Calculated properties

* ScRu2Si (Fm-3m): r2SCAN meta-GGA atomic volume 14 Å3/atom
* LaAg4Al (F-43m): r2SCAN meta-GGA atomic volume 21 Å3/atom